Simulation summary

Compound, Space group, System, Method, Quadrupolar coupling constant CQ of ¹¹⁵In [MHz], Local spin population from Voronoi analysis [electrons]
bixbyite In2O3, Ia-3, "Mo on In's site, charge +2, spin 1/2, on the In site with 6 O at a mean 2.19 Å, about C2 symmetry, nucleus: In with 6 O at 2.11 to 2.29 Å, 3.39 Å from the atom with the most spin, mean of 2 alike", r2SCAN on HSE06 geometries, 123, 0.012